r²SCAN gives the (0 0 1) surface of MgB12H10 (Imma) a surface energy of 0.48 J/m².
r²SCAN predicts that the (01-11) surface of beryllium silicon nitride (P3m1) (remark: may be polar) has a surface energy of 2.36 J/m².
r²SCAN predicts that the (0 2 1) surface of ThVO4 (Cmc21) has a surface energy of 1.12 J/m².
r2SCAN+rVV10 gives the (1 0 0) surface of ordered YSb0.75As0.25 (Pm-3m) a surface energy of 0.74 J/m².
r²SCAN predicts that the (1 1 0) surface of ZrTc (Pm-3m) has a surface energy of 2.35 J/m².
r²SCAN gives the (0 0 1) surface of Mn2CoGa (P4/mmm) a surface energy of 1.83 J/m².
r²SCAN predicts that the (1 0 0) surface of ThMn4Al8 (I4/mmm) has a surface energy of 1.51 J/m².
r²SCAN gives the (1 0 0) surface of Cs3Au3Bi2 (Cmcm) a surface energy of 0.16 J/m².
r²SCAN predicts that the (101) surface of Na2BeO2 (P21/c) has a surface energy of 0.76 J/m².
r²SCAN predicts that the (12-32) surface of Na2Hg3Ge2 (R-3m) (remark: perhaps lowered by a distortion) has a surface energy of 0.24 J/m².
r²SCAN gives the (5 1 0) surface of Na4Li5Cu5SiTe9 (C2221) a surface energy of 0.27 J/m².
r²SCAN gives the (114) surface of Y2CdS4 (I-4m2) a surface energy of 0.63 J/m².
r2SCAN+rVV10 gives the (1 1 0) surface of Sr4Bi6O19 (I23) a surface energy of 1.01 J/m².
r²SCAN gives the (001) surface of SrTcO3 (Pnma) a surface energy of 1.57 J/m².
r2SCAN+rVV10 predicts that the (1 0 0) surface of Mn2HgSn (C2/m) has a surface energy of 0.92 J/m².
r²SCAN predicts that the (2 1 0) surface of Mo3Mn (P4/mmm) has a surface energy of 2.89 J/m².